Compound; Space group; Theory; Remark; Result
tetragonal La2MnCu3Ge4 (lanthanum manganese copper germanide); P-4m2, #115; r²SCAN; -; "magnetisation μ0M 0.25 T; spin polarisation at the Fermi level 42 %"
monoclinic Ca2SnIrO6 (calcium tin iridium oxide); P2_1/c, #14; r²SCAN; -; elastic constant C46 0.7 GPa
rhombohedral intermetallic Ta2Cr3Co; R-3m, #166; r²SCAN; -; "absorptive part of the interband relative permittivity at 0.5 eV 54; absorptive part of the interband relative permittivity at 0.75 eV 45; absorptive part of the interband relative permittivity at 1 eV 42; absorptive part of the interband relative permittivity at 1.25 eV 40; absorptive part of the interband relative permittivity at 1.5 eV 42; absorptive part of the interband relative permittivity at 2 eV 38"
chalcopyrite GaAgSe2; -; r2SCAN+SOC; -; "split-off energy Δso 0.22 eV; valence-band spin splitting Δv 26 meV; valence-band spin-splitting coefficient α 0.39 eV Å; conduction-band spin splitting Δc 0.00 meV; CB spin-splitting coefficient α 0.09 eV Å"
hexagonal Cu6SnGe (copper tin germanide); P-6m2, #187; r²SCAN; -; "plasma frequency ωp 6.88 eV; rms band velocity at the Fermi level 9.70 ×10⁵ m/s; resistivity–mean free path product (ρλ) 10.3 ×10⁻¹⁶ Ω m²; ωp,min 6.69 eV; maximum Drude plasma frequency 7.26 eV; resistivity scaling figure of merit ρλ for the best axis 9.34 ×10⁻¹⁶ Ω m²"
cubic Sr2FeZrO6 (strontium iron zirconium oxide); Fm-3m, #225; HSE; -; calculated band gap Eg 0.00 eV
monoclinic La2YScSb4 (lanthanum yttrium scandium antimonide); P2/m, #10; r2SCAN+rVV10; -; density of states at the Fermi energy 0.11 per eV per atom
monoclinic FeN4 (iron nitride); C2/m, #12; r²SCAN; -; V/N 9.4 Å³/atom
triclinic Ag2KSbS3; P-1, #2; r²SCAN; -; B0 27 GPa
La3PtAu2; Immm; r²SCAN; -; "mean atoms-in-molecules (AIM) basin volume for La 23.1 Å3; mean atoms-in-molecules (AIM) basin volume for Pt 34.4 Å3; mean atoms-in-molecules (AIM) basin volume for Au 35.5 Å3"
monoclinic PtBr4 (platinum bromide); P2/c, #13; r2SCAN+rVV10 shifted to the HSE06 gap; -; "long-wavelength refractive index 2.73; high-frequency dielectric constant 7.45; refractive index at 589 nm 3.76; long-wavelength birefringence 0.074; birefringence at 589 nm 0.501; direct absorption edge (α = 1 μm⁻¹) 2.00 eV"
Mg2Ag7Sn2Sb; Cmmm; r²SCAN; -; density of states at the Fermi energy 0.31 per eV per atom
orthorhombic intermetallic Ti2MoAu2; Cmmm, #65; r²SCAN; -; worst-axis resistivity scaling figure of merit ρ0 × λ 21.0 ×10⁻¹⁶ Ω m²
orthorhombic K2BiI5O15; Aem2, #39; r²SCAN; -; B0 32 GPa
trigonal TlCsSiF6; P312, #149; r2SCAN shifted to the HSE06 gap; -; "refractive index at 589 nm (E ⊥ c) 1.50; refractive index along the c axis at 589 nm 1.49"
K3Pb2NbS6; C2/m; r2SCAN+rVV10; -; V/N 25.5 Å³/atom
tetragonal Rh5Sc2B2P; P4/mbm, #127; r²SCAN; -; "phosphorus 3p occupation number per atom 3.5; occupied P 3p band center relative to the Fermi level -5.19 eV"
rhombohedral LiAgPa2S6 (lithium silver protactinium sulfide); R3, #146; r2SCAN shifted to the HSE06 gap; -; "refractive index at 589 nm (E ⊥ c) 3.63; refractive index along the c axis at 589 nm 3.79"
tetragonal intermetallic Ti2VGa; P4/mmm, #123; r²SCAN; -; "shortest Ti–V distance 2.72 Å; shortest Ti–Ga distance 2.74 Å"
tetragonal InCuSiS4; I-4, #82; HSE; -; "calculated minimum direct energy gap 2.80 eV; calculated band-gap energy (incl. SOC) 2.71 eV"
tetragonal Tl2ZnSnS4 (thallium zinc tin sulfide); I-42m, #121; r2SCAN+rVV10; -; E_f -0.60 eV/atom
orthorhombic YRh2B (yttrium rhodium boride); Cmcm, #63; r²SCAN; -; "shortest Rh–B distance 2.07 Å; shortest Y–Rh distance 2.87 Å"
tetragonal intermetallic BaSc2Pt2; I4/mmm, #139; r²SCAN; -; density of states at the Fermi energy 0.72 per eV per atom
orthorhombic intermetallic IrPtZn6; Fmmm, #69; r²SCAN; -; "density of states at the Fermi level with spin-orbit coupling 0.32 per eV per atom; E_coh with spin-orbit coupling 2.79 eV/atom"
rhombohedral NiMn5P6O24; R3, #146; r2SCAN+U; -; "slope of ln(magnetic moment) vs. ln(volume) 0.35; bulk modulus under hydrostatic loading 101 GPa"
tetragonal Pd2Co2AsP; P4mm, #99; r²SCAN; metallic, and in good metals electrons carry most of the heat; "Wiedemann–Franz electronic thermal conductivity at 300 K 27 W m-1 K-1; bulk-to-shear modulus ratio 2.85; longitudinal speed of sound 5.36 km s⁻¹; speed of sound (transverse waves) 2.62 km s⁻¹; mean acoustic wave velocity 2.95 km s⁻¹; Debye temperature 372 K; minimum lattice thermal conductivity 1.1 W m-1 K-1"
monoclinic AuIrS4 (gold iridium sulfide); P2/m, #10; r²SCAN; -; me* 0.54 m_e
monoclinic CaSiP2; C2/c, #15; r²SCAN; -; "silicon 3p occupation number per atom 2.5; phosphorus 3p occupation number per atom 4.2; occupied P 3p band center relative to the valence band maximum -2.48 eV"
tetragonal NiPtTaO6 (nickel platinum tantalum oxide); P4_2nm, #102; r2SCAN+U; -; "average net Bader charge per Ni atom 1.43 e; average net Bader charge per Pt atom 1.88 e; average net Bader charge per Ta atom 3.03 e; average net Bader charge per O atom -1.06 e"
ScRuPdIn; F-43m; r²SCAN; -; "volume-normalized absorption cross section of a small nanosphere in water (400–700 nm) 15 μm²/μm³; volume-normalized absorption cross section of a small nanosphere in water (700–1350 nm) 6.0 μm²/μm³"
monoclinic Sr2CrNbO6 (strontium chromium niobium oxide); C2/m, #12; r2SCAN+U; -; "m*_DOS (electrons) 1.8 m_e; NC (300 K) 6.1e+19 cm^-3; gap to the next-higher conduction band in the same spin channel 0.32 eV; effective mass of holes 2.8 m_e; hole density-of-states effective mass 4.4 m_e; Nv at 300 K 2.3e+20 cm^-3"
hexagonal intermetallic Sc3Rh2PdSn3; P-62m, #189; r²SCAN; -; E_f -0.89 eV/atom